Calculated properties

gaseous MoMeCl4, name: tetrachloro(methyl)molybdenum by ωB97M-V without VV10//ωB97X-D3(BJ) → permanent electric dipole moment 1.95 D
gaseous PtH2, name: platinum dihydride by ωB97M-V without VV10//ωB97X-D3(BJ) → permanent electric dipole moment 1.78 D
single gas-phase pair of neutral Li and Br atoms, positive sign corresponds to δ+ on Br, lowest electronic state obtained by scalar-relativistic r²SCAN → dipole moment at a separation of 0.1 Å 0.21 D, dipole moment at a separation of 0.125 Å 2.32 D, dipole moment at a separation of 0.15 Å 2.83 D, dipole moment at a separation of 0.2 Å 3.72 D, dipole moment at a separation of 0.25 Å 4.20 D, dipole moment at a separation of 0.3 Å 4.50 D
gaseous Fe(C4H6)(CO)3 (C4H6 has SMILES C=CC=C), from the crystal with space group P212121 by rev-vdW-DF2 → dipole moment magnitude 3.01 D, harmonic frequency of the softest vibrational mode 67 1/cm, average Fe-C bond distance 1.949 Å
gaseous Fe(C2H4)(CO)4, name: tetracarbonyl(ethylene)iron by ωB97M-V without VV10//ωB97X-D3(BJ) → permanent electric dipole moment 1.02 D
gaseous SiF3(dmae), name: (2-dimethylaminoethoxy)trifluorosilane by ωB97M-V without VV10//ωB97X-D3(BJ) → permanent electric dipole moment 6.70 D
gaseous [GaH2(NH2)]2 by PBE0-D3(BJ) → permanent electric dipole moment 0.01 D, E(HOMO) -7.83 eV, theoretical HOMO–LUMO gap 7.27 eV, ZPVE 220.5 kJ mol⁻¹, standard molar entropy S°_m(298 K) 338 J/(mol K), strongest IR band position (harmonic) 1974 1/cm
gaseous AgCl(CO) by PBE0-D3(BJ) → permanent electric dipole moment 5.66 D, E(HOMO) -7.72 eV, theoretical HOMO–LUMO gap 5.13 eV, ZPVE 22.2 kJ mol⁻¹, standard molar entropy S°_m(298 K) 301 J/(mol K), strongest IR band position (harmonic) 2252 1/cm
single gas-phase pair of neutral H and Bi atoms, positive sign corresponds to δ+ on Bi, lowest electronic state obtained by scalar-relativistic r²SCAN → dipole moment at a separation of 1.3 Å -0.55 D, dipole moment at a separation of 1.4 Å -0.31 D, dipole moment at a separation of 1.5 Å -0.06 D
gaseous Ca(tfac)2, tfac: trifluoroacetylacetonato by PBE0-D3(BJ) → permanent electric dipole moment 4.07 D, E(HOMO) -7.27 eV, theoretical HOMO–LUMO gap 5.15 eV, ZPVE 470.2 kJ mol⁻¹, standard molar entropy S°_m(298 K) 662 J/(mol K), strongest IR band position (harmonic) 1680 1/cm
gaseous RuOF2, name: difluorooxoruthenium by ωB97M-V without VV10//ωB97X-D3(BJ) → permanent electric dipole moment 2.05 D
gaseous SiHF2Br, name: bromodifluorosilane by ωB97M-V without VV10//ωB97X-D3(BJ) → permanent electric dipole moment 1.19 D, mean static electronic polarisability 6.70 Å^3
gaseous SF6, name: sulfur hexafluoride by ωB97M-V without VV10//ωB97X-D3(BJ) → permanent electric dipole moment 0.00 D
gaseous Br2 by PBE0-D3(BJ) → dipole moment (magnitude) 0.00 D, HOMO energy (E_HOMO) -8.07 eV, theoretical HOMO-LUMO gap 4.53 eV, zero-point vibrational energy 2.0 kJ mol⁻¹, S° at 298 K 245 J/(mol K)
gaseous ZrPh(NMe2)3 by PBE0-D3(BJ) → permanent electric dipole moment 1.94 D, E(HOMO) -6.08 eV, theoretical HOMO–LUMO gap 5.54 eV, ZPVE 875.8 kJ mol⁻¹, standard molar entropy S°_m(298 K) 642 J/(mol K), strongest IR band position (harmonic) 2973 1/cm
gaseous RhC16F6H20N4, the monomer of Rh2(C8H10F3N2)4 (C8H10F3N2 has SMILES CC(C)(C)c1cc(C(F)(F)F)[n-]n1), from the crystal with space group I41/a, 2 formula units per primitive cell, an ordered model of a disordered crystal by rev-vdW-DF2 → dipole moment magnitude 0.09 D
gaseous Ni(CO)3(NH3), name: amminetricarbonylnickel by ωB97M-V without VV10//ωB97X-D3(BJ) → permanent electric dipole moment 4.73 D
gaseous GaMe2(dmp), name: (3-dimethylaminopropyl)dimethylgallium by ωB97M-V without VV10//ωB97X-D3(BJ) → permanent electric dipole moment 3.70 D
gaseous [Zn(SH)2]2 by PBE0-D3(BJ) → permanent electric dipole moment 0.44 D, E(HOMO) -7.26 eV, theoretical HOMO–LUMO gap 5.87 eV, ZPVE 101.0 kJ mol⁻¹, standard molar entropy S°_m(298 K) 462 J/(mol K), strongest IR band position (harmonic) 401 1/cm
single gas-phase pair of neutral S and Pb atoms, positive sign corresponds to δ+ on Pb, lowest electronic state obtained by scalar-relativistic r²SCAN → dipole moment at a separation of 0.3 Å 4.19 D, dipole moment at a separation of 0.35 Å 1.70 D, dipole moment at a separation of 0.4 Å 2.32 D, dipole moment at a separation of 0.45 Å 0.54 D, dipole moment at a separation of 0.5 Å 0.95 D, dipole moment at a separation of 0.6 Å -2.08 D
gaseous [GaH2Me]2 by PBE0-D3(BJ) → permanent electric dipole moment 0.01 D, E(HOMO) -8.06 eV, theoretical HOMO–LUMO gap 7.45 eV, ZPVE 267.0 kJ mol⁻¹, standard molar entropy S°_m(298 K) 384 J/(mol K), strongest IR band position (harmonic) 1318 1/cm
gaseous ZrCp2Me, name: bis(cyclopentadienyl)(methyl)zirconium by ωB97M-V without VV10//ωB97X-D3(BJ) → permanent electric dipole moment 1.74 D
gaseous Pb(NEt2)2 by PBE0-D3(BJ) → permanent electric dipole moment 0.85 D, E(HOMO) -5.40 eV, theoretical HOMO–LUMO gap 3.85 eV, ZPVE 724.2 kJ mol⁻¹, standard molar entropy S°_m(298 K) 542 J/(mol K), strongest IR band position (harmonic) 2936 1/cm
gaseous AlCl2 by PBE0-D3(BJ) → permanent electric dipole moment 1.49 D, E(HOMO) -6.72 eV, theoretical HOMO–LUMO gap 3.38 eV, ZPVE 7.0 kJ mol⁻¹, standard molar entropy S°_m(298 K) 290 J/(mol K), strongest IR band position (harmonic) 571 1/cm
single gas-phase pair of neutral He and S atoms, positive sign corresponds to δ+ on S, lowest electronic state obtained by scalar-relativistic r²SCAN → dipole moment at a separation of 0.6 Å -0.95 D, dipole moment at a separation of 0.7 Å -1.11 D, dipole moment at a separation of 0.8 Å -1.24 D, dipole moment at a separation of 0.9 Å -1.34 D, dipole moment at a separation of 1 Å -1.39 D, dipole moment at a separation of 1.1 Å -1.40 D
gaseous WCl5 by ωB97X-D3(BJ) → magnitude of the dipole moment 0.77 D
gaseous Ti(HCOO)Br3 by ωB97X-D3(BJ) → magnitude of the dipole moment 2.56 D
gaseous SbMe2(SH) by PBE0-D3(BJ) → permanent electric dipole moment 1.74 D, E(HOMO) -6.89 eV, theoretical HOMO–LUMO gap 6.02 eV, ZPVE 214.2 kJ mol⁻¹, standard molar entropy S°_m(298 K) 373 J/(mol K), strongest IR band position (harmonic) 527 1/cm
gaseous IrH(acac)(NH2)(cod), acac: acetylacetonate, cod: 1,5-cyclooctadiene by ωB97X-D3(BJ) (remark: a species has a lower, rearranged form) → magnitude of the dipole moment 1.96 D
single gas-phase pair of neutral Pd and Cd atoms, positive sign corresponds to δ+ on Cd, lowest electronic state obtained by scalar-relativistic r²SCAN → dipole moment at a separation of 0.8 Å 0.28 D, dipole moment at a separation of 0.9 Å -0.45 D, dipole moment at a separation of 1 Å -0.85 D, dipole moment at a separation of 1.1 Å -1.20 D, dipole moment at a separation of 1.2 Å -0.61 D, dipole moment at a separation of 1.3 Å 0.01 D
gaseous GaEt by PBE0-D3(BJ) → permanent electric dipole moment 0.55 D, E(HOMO) -5.45 eV, theoretical HOMO–LUMO gap 4.08 eV, ZPVE 164.7 kJ mol⁻¹, standard molar entropy S°_m(298 K) 299 J/(mol K), strongest IR band position (harmonic) 457 1/cm
single gas-phase pair of neutral He and Tc atoms, positive sign corresponds to δ+ on Tc, lowest electronic state obtained by scalar-relativistic r²SCAN → dipole moment at a separation of 1.3 Å 0.70 D, dipole moment at a separation of 1.4 Å 0.59 D, dipole moment at a separation of 1.5 Å 0.49 D, dipole moment at a separation of 1.6 Å -2.43 D, dipole moment at a separation of 1.8 Å -1.99 D, dipole moment at a separation of 2 Å -1.76 D